Compound  Space group  Method  Bulk modulus [GPa]  lab value
monoclinic Sn2Hg2Sb3As  No. 5  r2SCAN+rVV10  48  -
Pd2SnSe3  P-3m1  r2SCAN+rVV10  68  -
triclinic TiFeO3  No. 2  r2SCAN+U  185  TiFeO3 (ilmenite, R-3): bulk modulus 170 GPa (refined with K' = 8)
tetragonal AlNaSe2  No. 140  r²SCAN  32  -
CaZnTeS  P3m1  r²SCAN  38  -
Al2(CN2)C  P-4m2  r²SCAN  128  -
tetragonal FeBa2O3Br  No. 129  r2SCAN+U+rVV10  59  -
triclinic Zr5Mg2O12  No. 2  r2SCAN+rVV10  189  -
hexagonal W8Sn5O22  No. 176  r²SCAN  73  -
cubic AlSr2SbO6  No. 225  r2SCAN+rVV10  182  -
Co2Si-type Ni2Ge  -  r²SCAN  185  -
monoclinic Ga2Ag2SeS3  No. 5  r²SCAN  64  -
monoclinic Ta3Tm2Ge4  No. 14  r²SCAN  150  -
Ni2(TeO3)Cl2  P21/m  r2SCAN+U  52  -
hexagonal Pd2SbPo  No. 187  r2SCAN+rVV10  110  -
trigonal WSeS  No. 164  r2SCAN+rVV10  53  -